Compound, Symmetry, Case, Functional, Remark, Result, lab value
Pb2RuGeO6, I4/m, -, RPBE, -, computed electronic band gap 0.00 eV, -
bromellite (beryllia), -, +2.4% isotropic strain within the (10-10) plane, GW (G₀W₀@LDA), -, computed minimum direct band gap 10.10 eV, "unstrained BeO (P63mc): band gap 10.59 eV (ground-state structure, not zinc-blende; at Γ)"
HfTiSi2, "Pmc2_1, #26", -, DFT-PBE, -, density of states within about 0.2 eV of the Fermi energy 0.267 states/eV per atom, -
GeC11, "P-6m2, #187", -, rev-vdW-DF2, -, volume per atom 10.4 Å3/atom, -
Pt8Ge3Si, Pmm2, -, WC, doubtful: it includes the strain energy of another functional's geometry, enthalpy of formation -0.23 eV/atom, -
GeSnSSe, R3m, +2% biaxial strain in the (0001) plane, DFT-PBEsol, -, unit-cell edge length a 4.056 Å; cell length c 19.45 Å; density ρ 5.438 g/cm3; average nearest-neighbor distance 2.756 Å; minimum first-shell coordination distance d_min of Ge 2.735 Å; maximum distance from Ge to its first-shell neighbors 2.842 Å, -
CrNbO4 (chromium niobate), "I-4m2, #119", -, DFT-PBE, doubtful, density of states within about 0.2 eV of the Fermi energy 0.096 states/eV per atom; degree of spin polarisation around EF 62.34 %, -
ReSSe, P63mc, -, optB88-vdW, -, density of states within about 0.2 eV of the Fermi energy 0.930 states/eV per atom, -
Co2PtNi2, "R-3m, #166", -0.8% isotropic strain within the (0001) plane, DFT-PBEsol, -, density of states within about 0.2 eV of the Fermi energy 1.200 states/eV per atom; degree of spin polarisation around EF -73.09 %; highest spin magnetic moment among all atomic sites 1.765 μB; mean in-plane stress σ∥ (positive = tensile) -4.394 GPa, -
Sr2HfTiO6, "Amm2, #38", -, MACE-MPA-0+D3(BJ) (machine-learned potential), -, volume per atom 13.2 Å3/atom, -
PbZrO3 (lead zirconium oxide), "Amm2, #38", "+2% strain along [010], no Poisson relaxation", GLLB-SC, -, computed electronic band gap 4.80 eV, -
Fe3C (iron carbide), "Pnma, #62", +0.75% isotropic strain within the (100) plane, DFT-PBEsol, -, degree of spin polarisation around EF -9.51 %; highest spin magnetic moment among all atomic sites 1.798 μB; total energy per atom referenced to zero strain 1.229 meV per atom, -